Q: What does PBE0-D3(BJ)/SMD//B3LYP-D4 give for the aqueous cleavage of the Ti-N bond of Ti(OH)3-NHTi(OH)3 (a cluster model of the oxidised surface of a nitride of Ti) by HCl (3 further explicit waters, etchant at 1 mol/L, its parts already together, a path on which the metal first binds the new group) (remark: this method missed its lab check; includes the metal's uptake of water; the metal may hold too few waters; forms with a further bridge, which can be much lower, were left out)?
A: The reactant-complex free energy at 25 °C, referenced to the free reactants is -47.8 kJ mol⁻¹.